DFT results

r²SCAN run on Ho4AsS3 (space group Pm-3m) finished: G-modulus = 58 GPa, modulus of elasticity = 147 GPa
diffusion Monte Carlo on cohesion (with LDA's fixed nodes, against r²SCAN+rVV10) run on SbSiTe3 (space group R-3) finished: cohesive energy correction ΔE_coh from diffusion quantum Monte Carlo = -0.15 eV atom⁻¹
r²SCAN+rVV10 run on KAgSe2 (space group Pmmm), (001) slab finished: surface energy σ = 0.31 J/m²
PBEsol run on Ti2NbSi (space group P42/n), (110) slab finished: WF = 3.80 eV
r²SCAN run on YMn2GeSi (space group I4mm) finished: G-modulus = 60 GPa, modulus of elasticity = 147 GPa
r²SCAN run on MgFePt6 (space group P4/mmm) finished: mean atomic volume = 14.9 Å³ per atom
HSE06 run on K2NiF4-type Ba2ZrS4 finished: calculated energy gap = 1.38 eV
HSE06 run on VMo2O6 (space group P42/mnm) finished: calculated E_g^dir = 0.80 eV, density = 5.87 g cm⁻³
r²SCAN run on Ruddlesden-Popper Sr3Cr2O7 finished: ΔH_f = -2.77 eV atom⁻¹
r²SCAN run on V5Ge2B (space group I4/mcm) finished: maximum local magnetic moment = 0.38 μB, net magnetization = 0.00 T, magnitude of the spin polarisation of the Fermi-level density of states = 0.00 %, min(E_non-FM) − E_FM = -6 meV per magnetic atom
r²SCAN run on CsCl-type FeCo, (211) slab finished: WF = 4.22 eV
HSE06 run on zinc-blende GaN (space group F-43m) finished: calculated energy gap = 2.97 eV [experiment: band gap 3.24 eV (zincblende, 300 K, direct)]